At the hybrid DFT (HSE06) level, Lu$_6$Zn$_4$CdSi (Cmmm, No. 65) (at the lattice parameters of Sc$_6$Zn$_4$CdSi) shows an electronic density of states near the Fermi level (within about 0.4 eV) of 0.450 states/eV per atom.
According to BEEF-vdW, NbSe$_2$ (P6$_3$mc, No. 186) (uniaxial [11-20] strain of +1%) has an electronic density of states near the Fermi level (within about 0.4 eV) of 0.749 states/eV per atom.
At the SOGGA level, ZrTi6C2N5 (Cm) (-1% uniaxial strain along [010]) shows an electronic density of states near the Fermi level (within about 0.4 eV) of 0.340 states/eV per atom.
According to DFT (r2SCAN), Ti$_4$Ag$_3$AuHg$_8$ (I4/mmm, No. 139) has an electronic density of states near the Fermi level (within about 0.4 eV) of 0.626 states/eV per atom, a degree of spin polarisation around E$_F$ of 22.39 % and a largest local magnetic moment (spin contribution) of 1.385 Bohr magnetons.
According to DFT (PBEsol), Pd$_9$Ni$_2$Au (P4/mmm, No. 123) has an electronic density of states near the Fermi level (within about 0.4 eV) of 1.496 states/eV per atom, a degree of spin polarisation around E$_F$ of -32.28 %, a largest local magnetic moment (spin contribution) of 0.827 Bohr magnetons, an E$_{MAE}$ (easy axis > 0) of 0.006 meV atom⁻¹, a MAE density (easy axis if positive) of 0.066 MJ/m³ and an orbital magnetic moment of the most magnetic element of 0.108 Bohr magnetons.
At the DFT (LDA) level, InCr$_4$NiSe$_8$ (F-43m, No. 216) (uniaxial [001] strain of +2.25%) (remark: doubtful) shows an electronic density of states near the Fermi level (within about 0.4 eV) of 0.481 states/eV per atom, a degree of spin polarisation around E$_F$ of 63.46 % and a largest local magnetic moment (spin contribution) of 2.920 Bohr magnetons.
According to MS2, Hf$_6$PtSn (P-3, No. 147) has an electronic density of states near the Fermi level (within about 0.4 eV) of 0.846 states/eV per atom.
According to hybrid DFT (HSE06), In$_8$Pb$_2$AsP$_3$ (Pm, No. 6) has an electronic density of states near the Fermi level (within about 0.4 eV) of 0.265 states/eV per atom.
At the DFT (r2SCAN) level, CaLa$_3$Pt$_2$Si$_2$ (P1, No. 1) shows an electronic density of states near the Fermi level (within about 0.4 eV) of 0.694 states/eV per atom and an energy relative to the ordered Pm structure of 3.414 meV atom⁻¹.
At the DFT (LDA) level, CdSiAs$_2$ (Pmn2$_1$, No. 31) shows an electronic density of states near the Fermi level (within about 0.4 eV) of 0.130 states/eV per atom.
At the OFR2 level, SiTe$_2$ (Pa-3, No. 205) shows an electronic density of states near the Fermi level (within about 0.4 eV) of 0.574 states/eV per atom.
According to vdW-DF-C09, Mo2WCo5Ni4 (Pmm2) (at 4 GPa) has an electronic density of states near the Fermi level (within about 0.4 eV) of 1.119 states/eV per atom.
At the DFT (r2SCAN) level, Cu$_2$ZnGeSTe$_3$ (Amm2, No. 38) shows an electronic density of states near the Fermi level (within about 0.4 eV) of 0.326 states/eV per atom and an energy relative to the ordered Cm structure of 34.81 meV atom⁻¹.
At the BEEF-vdW level, Sc$_2$IrNi$_2$Pt (P-1, No. 2) shows an electronic density of states near the Fermi level (within about 0.4 eV) of 0.882 states/eV per atom.
At the DFT (PBEsol) level, V$_2$GeO$_6$ (C2/m, No. 12) (magnetic ordering: ferromagnetic) (remark: doubtful: the average over energy may be far from the value at the Fermi level itself, and can even change the other way) shows an electronic density of states near the Fermi level (within about 0.4 eV) of 0.540 states/eV per atom.
According to MS1, PuIn$_2$ (Cmmm, No. 65) (remark: not the ground state) has an electronic density of states near the Fermi level (within about 0.4 eV) of 2.421 states/eV per atom and a largest local magnetic moment (spin contribution) of 5.301 Bohr magnetons.
According to hybrid DFT (HSE06), Mo$_3$PtS$_4$Te$_4$ (P2/m, No. 10) has an electronic density of states near the Fermi level (within about 0.4 eV) of 0.278 states/eV per atom.
At the M06-SX level, Nb$_3$TiSi$_2$Sn$_2$ (P-3m1, No. 164) (P-3m1 atomic arrangement with 5% mixed pairs) shows an electronic density of states near the Fermi level (within about 0.4 eV) of 0.334 states/eV per atom.
At the DFT (r2SCAN) level, CaCo$_2$Ge$_2$ (I4/mmm, No. 139) (at the lattice parameters of GdCo$_2$Ge$_2$) shows an electronic density of states near the Fermi level (within about 0.4 eV) of 0.466 states/eV per atom.
According to PBEsol+SOC, tetragonal Rh2USi2 (I4/mmm) has an electronic density of states near the Fermi level (within about 0.4 eV) of 1.256 states/eV per atom, a largest local magnetic moment (spin contribution) of 1.262 Bohr magnetons and a largest magnitude of the atomic orbital moment μ$_L$ of 2.014 Bohr magnetons. In the lab, it shows an ordered moment of 1.95 μB (ThCr2Si2 type, for U).
At the HSE12s level, ordered Hf$_{2.5}$Ti$_{1.5}$Cr$_3$ (Pm, No. 6) shows an electronic density of states near the Fermi level (within about 0.4 eV) of 0.797 states/eV per atom.
According to DFT (LDA), V8Ga4BC3 (R3m) (+1.6% biaxial strain in the (0001) plane) has an electronic density of states near the Fermi level (within about 0.4 eV) of 0.565 states/eV per atom.
At the DFT (r2SCAN) level, TiCoSi (Pnma, No. 62) (uniaxial [100] strain of -2%) shows an electronic density of states near the Fermi level (within about 0.4 eV) of 0.727 states/eV per atom, a total energy per atom referenced to zero strain of 4.562 meV atom⁻¹ and a uniaxial stress (tension positive) of -5.276 GPa.
According to r2SCAN+SOC, Pd$_6$AuCu$_2$Sn$_3$ (Pmmm, No. 47) ((010) in-plane biaxial strain of -0.75%) has an electronic density of states near the Fermi level (within about 0.4 eV) of 0.433 states/eV per atom.